Simulation summary

When K3NaH4 (Pm-3m, #221) is calculated with PBEsol (remark: doubtful: the cell and its end members may not have kept one structure), the NaH–KH mixing energy (Fm-3m endmembers as reference) is 33.59 meV atom⁻¹.